Crystal, Case, Theory, Remark, log10(R_Cu(111)/R_SiO₂) for uptake at 150 °C, log10(R_Cu(111)/R_SiO₂) for uptake at 250 °C, log10(R_Cu(111)/R_SiO₂) for uptake at 350 °C
clean Cu(111) compared with amorphous SiO₂ with an OH density of 4.1 nm⁻², "initial uptake of (cyclopentadienyl)tris(dimethylamido)hafnium after the inhibitor 1-hexyne (100 Pa; a layer with a one-molecule gap in each cell wherever it stays), precursor at 10 Pa", transition-state theory on rev-vdW-DF2//r2SCAN+rVV10 (no better than guessing on published processes), "this method missed its lab check on sticking probabilities; first steps on ideal surfaces, not a film's selectivity; one patch of a glass that a learned potential made; the slab has a lower form; this approach missed its lab check on selectivity; uptake on Cu(111) is rough", -1.6, -32.0, -27.9